DFT results

1. nickel silicide Ni$_2$Si (space group Pnma, orthorhombic), (011) surface plane, outer planes as cut: Si2/Ni2/Ni2/Ni2 at depths of 0.0/0.2/1.0/1.4 Å, axes: 5.0 × 3.7 × 7.0 Å: optB88-vdW//rev-vdW-DF2 (remark: not checked against measurements) surface energy 2.2 J/m2
2. a free-standing (-111) film of 8 cation layers cut from monoclinic (P21/c) HfO2, in-plane lattice relaxed, with areas as cut, bare: r²SCAN+rVV10 (remark: not checked against measurements) surface energy (mean of both faces) 1.5 J/m2, energy relative to the bulk monoclinic (P21/c) phase 252.1 meV per cation, magnitude of the difference between its faces' vacuum levels 0.00 eV
3. Rh (space group Fm$\bar{3}$m, cubic), (553) surface plane, non-reconstructed, misoriented from the (111) plane: r²SCAN+rVV10 on rescaled PBEsol geometries (remark: not checked against measurements; run without spin, though a magnetic state lies lower) surface energy 2.9 J/m2
4. isolated slab with 7 metal-atom layers built from bulk P42/nmc ZrO$_2$ in the (001) orientation, indexed with a = 3.6 Å, b = 3.6 Å, c = 5.2 Å, no adsorbates: PBEsol on r²SCAN+rVV10 geometries (remark: not checked against measurements) surface energy (mean of both faces) 1.4 J/m2, energy relative to the bulk monoclinic (P21/c) phase 390.3 meV per cation, energy of the crystal that it was cut from relative to the bulk monoclinic (P21/c) phase 78.7 meV per cation, magnitude of the difference between its faces' vacuum levels 0.01 eV
5. freestanding (100)-oriented rutile TiO$_2$ (P42/mnm) film 6 cation layers thick, 2×2 supercell, 8 H$_2$O adsorbed on each surface per 54 Å² cell: LDA on r²SCAN+rVV10 geometries (remark: the same calculation in r2SCAN+rVV10 missed its lab check) surface energy (mean of both faces, relative to the crystal and free H2O at 0 K) -1.8 J/m2, energy change from the bare film (per H2O taken up, negative if favorable) -1.197 eV
6. iridium silicide IrSi (space group Pnma, orthorhombic), (101) surface plane, outer planes as cut: Ir2/Si/Si/Si at depths of 0.0/0.2/0.7/1.7 Å, axes: 5.6 × 3.3 × 6.3 Å: rev-vdW-DF2 (remark: not checked against measurements) surface energy 2.4 J/m2
7. tungsten silicide WSi$_2$, (530) surface plane, C11b structure, unreconstructed, vicinal to (110): LDA on rescaled PBEsol geometries (remark: not checked against measurements) surface energy 2.8 J/m2
8. Ru (space group P6$_3$/mmc, hexagonal), (20$\bar{2}$1) surface plane, unreconstructed stepped surface, (10$\bar{1}$1) terraces with closely spaced top two planes, PBEsol minimum-energy edge termination with 8-fold coordinated Ru as its least coordinated atom: RPBE on rescaled PBEsol geometries (remark: not checked against measurements) surface energy 2.8 J/m2
9. titanium nitride TiN (space group Fm$\bar{3}$m, cubic), (5 -1 1) surface, off-axis (100), non-reconstructed, step termination of second-lowest PBEsol energy at midpoint μ, min. coordination 3 at Ti, N deficiency of 0.5 atoms/period after accounting for bulk and terraces: RPBE on rescaled PBEsol geometries (remark: not checked against measurements) surface energy (chemical potentials midway between the pure elements' limits) 1.8 J/m2
10. Nb-Al compound NbAl$_3$ (space group I4/mmm, tetragonal), (103) surface plane, outer planes as cut: Nb/Al/Al/Al at depths of 0.0/0.6/1.2/1.7 Å, axes: 3.8 × 3.8 × 8.6 Å: optB88-vdW//rev-vdW-DF2 (remark: not checked against measurements) surface energy (at mid-range chemical potentials) 2.8 J/m2
11. Al3Ti (space group I4/mmm), (213) surface, outer planes as cut: Al/Al/Ti/Al at depths of 0.0/0.4/0.7/1.1 Å, axes: 3.8 × 3.8 × 8.6 Å: optB88-vdW//rev-vdW-DF2 (remark: not checked against measurements) surface energy (at mid-range chemical potentials) 1.6 J/m2
12. free-standing θ-Al$_2$O$_3$(010) slab (C2/m) with 5 cation layers, indexed with a = 11.8 Å, b = 2.9 Å, c = 5.6 Å, no adsorbates: one-shot HSE06 on r²SCAN+rVV10 orbitals and geometries (remark: not checked against measurements; it may have no barrier to the lower form; only metastable) surface energy (mean of both faces) 2.1 J/m2, energy relative to the bulk α (corundum, R-3c) phase 882.6 meV per cation
13. Cu-Al compound CuAl$_2$ (space group I4/mcm, tetragonal), (110) surface plane, outer planes as cut: Al/Al2/Al/Cu2 at depths of 0.0/1.4/2.7/3.5 Å, axes: 6.0 × 6.0 × 4.9 Å: r²SCAN+rVV10//rev-vdW-DF2 (remark: not checked against measurements; in this method the crystal is unstable against its neighbouring phases) surface energy (at mid-range chemical potentials) 1.6 J/m2
14. titanium silicide TiSi$_2$ (space group Fddd, orthorhombic), (111) surface plane, outer planes as cut: Ti/Si/Si/Si at depths of 0.0/0.3/1.3/1.5 Å, axes: 4.8 × 8.3 × 8.5 Å: rev-vdW-DF2 (remark: not checked against measurements) surface energy 2.4 J/m2
15. platinum silicide PtSi (space group Pnma, orthorhombic), (111) surface plane, outer planes as cut: Pt/Si/Pt/Si2 at depths of 0.0/0.8/1.1/1.2 Å, axes: 5.7 × 3.6 × 6.0 Å: r²SCAN+rVV10//rev-vdW-DF2 (remark: not checked against measurements) surface energy 1.6 J/m2
16. freestanding (100)-oriented Hf$_{0.5}$Zr$_{0.5}$O$_2$ thin film 4 cation layers thick, cut from the ferroelectric orthorhombic Pca2_1 phase, P ∥ c, alt. Hf/Zr planes, O swapped for 2 F on both sides, 2× per side per 26 Å²: r²SCAN on r²SCAN+rVV10 geometries (remark: not checked against measurements) surface energy (mean of both faces, relative to the crystal and free HF and H2O at 0 K) -1.2 J/m2, energy relative to the bulk monoclinic (P21/c) phase and free HF and H2O at 0 K -437.2 meV per cation, energy of the crystal that it was cut from relative to the bulk monoclinic (P21/c) phase 54.6 meV per cation, energy change from the bare film (per O replaced by 2 F, taking up HF and giving off H2O, negative if favorable) -2.224 eV, vacuum level at the polarization's positive face minus that at its negative face -0.03 eV
17. a free-standing (100) film of 8 cation layers cut from α-PbO2-type (Pbcn) GeO2, indexed on a 4.3 × 5.3 × 4.8 Å cell, bare: LDA on r²SCAN+rVV10 geometries (remark: not checked against measurements) surface energy (mean of both faces) 1.9 J/m2, energy relative to the bulk rutile (P42/mnm) phase 471.1 meV per cation, energy of the crystal that it was cut from relative to the bulk rutile (P42/mnm) phase 91.3 meV per cation, magnitude of the difference between its faces' vacuum levels 0.00 eV
18. NiSi2, (113) surface, fluorite structure, unreconstructed, terrace ending in a whole Si-Ni-Si layer, vicinal to (111), third lowest-energy edge termination in PBEsol at midway chemical potentials, whose least coordinated atom is Ni with 4 neighbours, with 1 fewer Si atom per period than the crystal and its terraces would have: RPBE on rescaled PBEsol geometries (remark: not checked against measurements) surface energy (chemical potentials midway between the pure elements' limits) 1.2 J/m2
19. rhodium silicide Rh$_2$Si (space group Pnma, orthorhombic), (110) surface plane, outer planes as cut: Si/Rh/Rh/Rh at depths of 0.0/0.2/0.6/0.8 Å, axes: 5.5 × 3.9 × 7.4 Å: r²SCAN+rVV10//rev-vdW-DF2 (remark: not checked against measurements) surface energy 2.6 J/m2
20. Mo (space group Im-3m), (310) surface, unreconstructed, vicinal to (110): r²SCAN+rVV10 on rescaled PBEsol geometries (remark: not checked against measurements) surface energy 3.7 J/m2; vs measured: Mo (bcc, Im-3m): mean surface energy = 2.2 J/m²
21. nickel silicide NiSi (space group Pnma, orthorhombic), (101) surface plane, outer planes as cut: Ni/Ni/Si/Si at depths of 0.0/0.1/0.2/0.8 Å, axes: 5.2 × 3.4 × 5.6 Å: RPBE//rev-vdW-DF2 (remark: not checked against measurements) surface energy 1.6 J/m2
22. freestanding AlN thin film with (0001) orientation and 6 cation layers derived from the wurtzite structure (P63mc), 2×2 in-plane supercell, A = 33 Å², 3 NH$_2$⁻ added to the positive termination and an equal number of H⁺ to the negative one: r²SCAN on r²SCAN+rVV10 geometries (remark: not checked against measurements) surface energy (mean of both faces, relative to the crystal and free NH3 at 0 K) 0.6 J/m2, energy relative to the bulk wurtzite (P63mc) phase and free NH3 at 0 K 100.1 meV per cation, energy change from the bare film (per pair of charges put on the faces, taking up NH3, negative if favorable) -4.512 eV
23. 10-cation-layer free-standing (110) slab of NaCl-type MgO (Fm-3m), 2×2 supercell, 2 NH$_3$ adsorbed on each surface per 50 Å² cell: r²SCAN+rVV10 (remark: not checked against measurements) surface energy (mean of both faces, relative to the crystal and free NH3 at 0 K) 1.4 J/m2, energy relative to the bulk rock salt (Fm-3m) phase and free NH3 at 0 K 216.0 meV per cation
24. vanadium silicide VSi$_2$ (space group P6$_2$22, hexagonal), (10$\bar{1}$1) surface plane, outer planes as cut: Si/Si2/Si/VSi at depths of 0.0/0.6/1.2/1.7 Å: optB88-vdW//rev-vdW-DF2 (remark: not checked against measurements) surface energy (at mid-range chemical potentials) 2.1 J/m2
25. molybdenum silicide Mo$_5$Si$_3$ (space group I4/mcm, tetragonal), (100) surface plane, outer planes as cut: Si2/Mo2/Mo2/Si2 at depths of 0.0/0.6/1.0/1.6 Å, axes: 9.7 × 9.7 × 4.9 Å: optB88-vdW//rev-vdW-DF2 (remark: not checked against measurements) surface energy (at mid-range chemical potentials) 2.4 J/m2
26. Mo3Si (space group Pm-3n), (211) surface, outer planes as cut: Mo2/Mo2/Mo2Si2/Mo2 at depths of 0.0/1.0/1.5/2.0 Å: RPBE//rev-vdW-DF2 (remark: not checked against measurements) surface energy (at mid-range chemical potentials) 2.8 J/m2
27. Cu (space group Fm$\bar{3}$m, cubic), (13 11 -1) surface, non-reconstructed, misoriented from the (110) plane: LDA on rescaled PBEsol geometries (remark: not checked against measurements) surface energy 2.1 J/m2
28. Cu-Al compound CuAl (space group C2/m, monoclinic), (201) surface plane, outer planes as cut: Al/Al/AlCu/Cu3 at depths of 0.0/0.7/0.8/1.5 Å, axes: 12.1 × 4.1 × 6.9 Å: r²SCAN+rVV10//rev-vdW-DF2 (remark: not checked against measurements) surface energy (at mid-range chemical potentials) 1.8 J/m2
29. a free-standing (100) film of 6 cation layers cut from α-PbO2-type (Pbcn) SnO2, indexed on a 4.7 × 5.7 × 5.2 Å cell, with 2 HF taken up on each face per 30 Å² cell: r²SCAN on r²SCAN+rVV10 geometries (remark: not checked against measurements) surface energy (mean of both faces, relative to the crystal and free HF at 0 K) -0.7 J/m2, energy relative to the bulk rutile (P42/mnm) phase and free HF at 0 K -157.5 meV per cation, energy of the crystal that it was cut from relative to the bulk rutile (P42/mnm) phase 50.4 meV per cation, energy change from the bare film (per HF taken up, negative if favorable) -2.417 eV
30. Ni-Al compound NiAl (space group Pm$\bar{3}$m, cubic), (5 4 -1) surface, non-reconstructed, misoriented from the (110) plane: r²SCAN+rVV10 on rescaled PBEsol geometries (remark: not checked against measurements) surface energy 2.2 J/m2
31. MoSi2, (2 1 -1) surface, C11b structure, unreconstructed, vicinal to (110), lowest-energy edge termination in PBEsol at midway chemical potentials, whose least coordinated atom is Si with 5 neighbours, stoichiometric: DFT (PBEsol) (remark: not checked against measurements) surface energy 2.6 J/m2
32. free-standing (0001) film of 6 cation layers cut from hexagonal (P-3m1) La2O3, indexed with a = 3.9 Å, b = 3.9 Å, c = 6.1 Å, no adsorbates: one-shot HSE06 on r²SCAN+rVV10 orbitals and geometries (remark: not checked against measurements) surface energy (mean of both faces) 0.7 J/m2, energy relative to the bulk hexagonal (P-3m1) phase 200.7 meV per cation